DFT results

* ZrWMo (Imma), ε$_{biax}$ = +0.5% in the (001) plane: EAM (force field) strain energy 1.003 meV/atom, average of the two in-plane principal stresses (tension taken as positive) 1.737 GPa
* Fe (I4/mmm), [100], [001] shear strain component = +2.25%: MACE-MPA-0 (machine-learned potential) (remark: doubtful) strain energy 1.953 meV/atom, shearing stress (τ) 2.695 GPa
* ordered Sr$_{0.5}$Ca$_{0.5}$TiO$_{3}$ (I$\bar{4}$2m), [100], [001] shear strain component = +3%: r²SCAN+D3(BJ) strain energy 2.329 meV/atom, shearing stress (τ) 3.152 GPa
* Pb$_{3}$ZrTi$_{2}$O$_{9}$ (Pmm2), ε$_{biax}$ = +2% in the (001) plane: SevenNet-l3i5 (machine-learned potential) strain energy 3.164 meV/atom, average of the two in-plane principal stresses (tension taken as positive) 1.895 GPa
* Sc$_{3}$InGa$_{2}$N$_{6}$ (P3m1), ε$_{biax}$ = -1.2% in the (0001) plane: r2SCAN strain energy 5.081 meV/atom, average of the two in-plane principal stresses (tension taken as positive) -6.357 GPa
* Sc4InB2N7 (Cm), +1% biaxial strain in the (001) plane, other dimensions held: SevenNet-0 (machine-learned potential) strain energy 2.252 meV/atom, average of the two in-plane principal stresses (tension taken as positive) 2.944 GPa
* Sr2MgWO6 (I4/m), -1% biaxial strain in the (001) plane: r2SCAN strain energy 1.969 meV/atom, average of the two in-plane principal stresses (tension taken as positive) -2.590 GPa
* TiPdSi$_{2}$ (Pmn2$_{1}$), ε$_{biax}$ = -3% in the (001) plane: PET-OMat-S (machine-learned potential) strain energy 21.35 meV/atom, average of the two in-plane principal stresses (tension taken as positive) -8.114 GPa
* wurtzite ZnTe, ε$_{biax}$ = +3% in the (0001) plane: LDA (remark: doubtful: it includes the strain energy of another functional's geometry) strain energy 29.68 meV/atom
* ordered Sb$_{2}$Se$_{1.5}$Te$_{1.5}$, atomically thin sheet, +1.5% uniaxial strain along the shortest lattice vector: PET-OMat-S (machine-learned potential) strain energy 1.164 meV/atom, uniaxial membrane stress (negative in compression) 0.759 N/m
* ordered ZnSe$_{0.875}$Te$_{0.125}$ (R3m), +1.5% [0001] uniaxial strain: PBEsol strain energy 1.425 meV/atom, uniaxial normal stress (compression negative) 1.428 GPa
* KNbO$_{3}$ (Amm2), ε$_{biax}$ = -0.75% in the (100) plane: PBEsol strain energy 1.485 meV/atom, average of the two in-plane principal stresses (tension taken as positive) -1.987 GPa
* Y2C2IBr, sheet, +2% uniaxial strain along a shortest lattice vector, other dimensions held: CHGNet 0.3.0 (machine-learned potential) strain energy 0.644 meV/atom, uniaxial membrane stress (negative in compression) 0.441 N/m
* SnSi$_{5}$C$_{6}$ (P3m1), -3% [0001] uniaxial strain: SevenNet-l3i5 (machine-learned potential) strain energy 13.02 meV/atom, uniaxial normal stress (compression negative) -12.24 GPa
* SnF4 (I4/mmm), +1.6% biaxial strain in the (001) plane: rev-vdW-DF2 strain energy 4.428 meV/atom, average of the two in-plane principal stresses (tension taken as positive) 4.038 GPa
* W$_{2}$Mo (P$\bar{3}$m1), +3% (0001) biaxial strain, out-of-plane dimension fixed: PET-MAD-S 1.6 (machine-learned potential) strain energy 43.55 meV/atom, average of the two in-plane principal stresses (tension taken as positive) 13.95 GPa
* GeSi5N8 (Pm), -1.5% uniaxial strain along [001]: PBE strain energy 2.396 meV/atom, uniaxial normal stress (compression negative) -4.394 GPa
* GeSi2O6 (C2), +1.5% shear strain between [010] and [100]: rigid-ion Morse (force field) strain energy 0.342 meV/atom, shearing stress (τ) 0.535 GPa
* Al4As3Sb (R3m), +2% biaxial strain in the (0001) plane, other dimensions held: PBE+D3(BJ) strain energy 9.546 meV/atom, average of the two in-plane principal stresses (tension taken as positive) 2.993 GPa
* ordered InP$_{0.4}$As$_{0.4}$Sb$_{0.2}$ (Imm2), ε$_{biax}$ = +1.5% in the (001) plane: GFN1-xTB (tight binding) strain energy 1.940 meV/atom, average of the two in-plane principal stresses (tension taken as positive) 0.728 GPa
* Re$_{3}$N (P$\bar{6}$m2), +3% (11$\bar{2}$0) biaxial strain, out-of-plane dimension fixed: PET-OMAD-S (machine-learned potential) strain energy 58.10 meV/atom, average of the two in-plane principal stresses (tension taken as positive) 23.86 GPa
* ordered WS$_{0.5}$Se$_{1.5}$ (P3m1), -0.5% [1$\bar{1}$00] uniaxial strain: GFN1-xTB (tight binding) strain energy 0.242 meV/atom, uniaxial normal stress (compression negative) -0.888 GPa
* ordered In$_{0.6}$Ga$_{0.4}$P (R3m), ε$_{biax}$ = -1.5% in the (0001) plane: SevenNet-0 (machine-learned potential) strain energy 3.746 meV/atom, average of the two in-plane principal stresses (tension taken as positive) -1.673 GPa
* ordered SrHf$_{0.5}$Zr$_{0.5}$O$_{3}$ (P4/mbm), ε$_{biax}$ = -2.4% in the (001) plane: PET-OMAD-S (machine-learned potential) strain energy 14.79 meV/atom, average of the two in-plane principal stresses (tension taken as positive) -7.527 GPa
* RuCo$_{3}$Si$_{8}$ (R$\bar{3}$m), ε$_{biax}$ = +2.4% in the (0001) plane: SevenNet-0 (machine-learned potential) strain energy 4.312 meV/atom, average of the two in-plane principal stresses (tension taken as positive) 1.981 GPa
* rhombohedral Ba$_{2}$BiSbO$_{6}$, ε$_{biax}$ = -0.8% in the (10$\bar{1}$0) plane: PBEsol strain energy 0.756 meV/atom, average of the two in-plane principal stresses (tension taken as positive) -1.291 GPa
* Ti$_{4}$TaGa$_{4}$Al (C2/m), -1% [001] uniaxial strain: SevenNet-l3i5 (machine-learned potential) strain energy 0.312 meV/atom, uniaxial normal stress (compression negative) -0.646 GPa
* ordered Sn$_{0.25}$Si$_{0.75}$O$_{2}$ (Immm), +3% (010) biaxial strain, out-of-plane dimension fixed: r²SCAN+D3(BJ)-ATM strain energy 34.08 meV/atom, average of the two in-plane principal stresses (tension taken as positive) 19.20 GPa
* InGa$_{2}$As$_{3}$ (Imm2), +3% [001] uniaxial strain: GFN1-xTB (tight binding) strain energy 3.535 meV/atom, uniaxial normal stress (compression negative) 1.591 GPa
* ordered BiSbSe$_{0.5}$Te$_{2.5}$ (R3m), ε$_{biax}$ = -1.5% in the (0001) plane: PBE+D3(BJ) strain energy 3.239 meV/atom, average of the two in-plane principal stresses (tension taken as positive) -1.106 GPa
* Ge5SiN8 (I-4), -1.5% biaxial strain in the (100) plane: PET-OMAD-S+D3(BJ) (machine-learned potential) strain energy 3.581 meV/atom, average of the two in-plane principal stresses (tension taken as positive) -3.453 GPa
* ordered Mg$_{0.25}$Zn$_{0.75}$O (P3m1), ε$_{biax}$ = -0.5% in the (0001) plane: r2SCAN strain energy 0.355 meV/atom, average of the two in-plane principal stresses (tension taken as positive) -0.975 GPa